Zr4SiO10 (space group No. 166)
functional: SevenNet-l3i5 (machine-learned potential)
C44: 142.6 GPa
ν_H: 0.394
polycrystalline longitudinal sound velocity: 7.326 km/s
transverse acoustic velocity v_T in polycrystalline form: 3.063 km/s
θ_D^el: 467.6 K

Cd4Hg3SeTe6 (space group R3m)
functional: PET-MAD-S 1.6 (machine-learned potential)
C44: 9.61 GPa

HgZn2STe2 (space group No. 156)
functional: PBE
C44: 15.81 GPa
ν_H: 0.329
polycrystalline longitudinal sound velocity: 3.330 km/s
transverse acoustic velocity v_T in polycrystalline form: 1.681 km/s
θ_D^el: 182.8 K

TiCo4Al8 (space group I4/mmm)
functional: SevenNet-0 (machine-learned potential)
C44: 39.62 GPa

In2AlP3 (space group P3m1)
functional: GFN1-xTB (tight binding)
C44: 24.43 GPa
ν_H: 0.323
Vickers hardness H_V from an empirical formula: 4.120 GPa
polycrystalline longitudinal sound velocity: 5.155 km/s
transverse acoustic velocity v_T in polycrystalline form: 2.635 km/s
θ_D^el: 302.1 K

CuNiMn2 (space group No. 160)
functional: PET-OMat-S (machine-learned potential)
C44: 75.86 GPa
ν_H: 0.271
polycrystalline longitudinal sound velocity: 5.743 km/s
transverse acoustic velocity v_T in polycrystalline form: 3.221 km/s
θ_D^el: 479.5 K

SnZn2Se2Te (space group P-3m1)
functional: SevenNet-l3i5 (machine-learned potential)
C44: 22.38 GPa
ν_H: 0.344
polycrystalline longitudinal sound velocity: 3.538 km/s
transverse acoustic velocity v_T in polycrystalline form: 1.724 km/s
θ_D^el: 201.6 K

ordered Cd0.5Zn0.5Se0.25S0.25Te0.5 (space group No. 156)
functional: PET-OMat-S (machine-learned potential)
C44: 14.75 GPa

InGaAs2 (space group P3m1)
functional: PBE
remark: doubtful
C44: 24.89 GPa
ν_H: 0.277
Vickers hardness H_V from an empirical formula: 4.174 GPa
polycrystalline longitudinal sound velocity: 4.151 km/s
transverse acoustic velocity v_T in polycrystalline form: 2.306 km/s
θ_D^el: 255.8 K

Fe2PtPd (space group P4/mmm)
functional: MACE-MPA-0 (machine-learned potential)
C44: 99.74 GPa
ν_H: 0.310
polycrystalline longitudinal sound velocity: 4.833 km/s
transverse acoustic velocity v_T in polycrystalline form: 2.537 km/s
θ_D^el: 349.9 K

MoNbHf2C4 (space group No. 160)
functional: PET-OMat-S (machine-learned potential)
C44: 199.6 GPa
ν_H: 0.231
polycrystalline longitudinal sound velocity: 6.879 km/s
transverse acoustic velocity v_T in polycrystalline form: 4.068 km/s
θ_D^el: 591.6 K

ordered In0.5Ga0.5P (space group No. 160), on the lattice of InGaAs2
functional: PBEsol
C44: 32.64 GPa
ν_H: 0.165
polycrystalline longitudinal sound velocity: 4.686 km/s
transverse acoustic velocity v_T in polycrystalline form: 2.968 km/s
θ_D^el: 330.4 K